Simulation summary

rock-salt magnesium monoxide, Mg-site Sc complexed with a Mg-site vacancy, charge state 0, total spin 1/2, point group approx. Cs / HSE06 (remark: HSE06, which gave the structure, may spread the hole too far) / integrated spin density summed over all Mg sites -0.02 electrons / integrated spin density summed over all O sites 1.02 electrons / integrated spin density summed over all Sc sites 0.00 electrons